| compound | space group | case | method | theoretical band gap [eV] |
|---|---|---|---|---|
| TiSiC2 | P3m1, trigonal | (11-20) slab, t_film = 9.7 Å | WC | 0.9 |
| tetragonal CsO2 | I4/mmm | (001) surface, 17.9 Å film | rev-vdW-DF2 | 0.0 |
| Cr2Rh3Zn | P4/mmm | - | vdW-DF-C09 | 0.0 |
| TiRh6Al5 | Cmmm | (010) surface, 12.6 Å film | PBEsol | 0.0 |
| Zn4SSe3 | Cm, monoclinic | (010) slab, t_film = 7.9 Å | HSE06 | 3.1 |
| V4InGaC2 | P-6m2 | (11-20) surface, 4.4 Å film | HSE06 | 0.0 |
| ScInGaAl2N5 | C222_1, orthorhombic | - | revM06 | 5.3 |
| YWN3 | C2/c | (001) surface, 11.6 Å film | HSEsol | 2.6 |
| CaHOF | Pmn21 | (100) surface, 5.3 Å film | HSE06 | 5.1 |
| VMn3Te8 | R-3m, rhombohedral | sheet, 2L | HISS | 0.0 |
| LuPd4 | I4/m, tetragonal | - | BEEF-vdW | 0.0 |
| Hf2CrIn | P4/mmm, tetragonal | (110) slab, t_film = 9.2 Å | PBEsol | 0.0 |
| Hf5ZrRu6 | Cmmm | (010) surface, 6.8 Å film | HSE06 | 0.0 |
| RbNa2AuO2 | Pnnm, orthorhombic | - | HISS+SOC | 3.7 |
| Au3Ag8 | C2/m | (100) surface, 8.7 Å film | HSE06 | 0.0 |
| CoPt3 | R-3m, rhombohedral | (11-20) slab, t_film = 6.8 Å | HSE12s | 0.0 |